Computed values

| crystal | system | method | remark | total spin magnetisation in charge state -1 [μ_B] |
|---|---|---|---|---|
| carbon on the oxygen site with added fluorine near the interface of a-SiO<sub>2</sub> on a-InGaZnO<sub>4</sub> | distance from interface 1 into the amorphous InGaZnO<sub>4</sub>: 1.7 Å | hybrid DFT (HSE06) | one site in one model; the passivant doesn't stay bonded at the defect | 0.00 |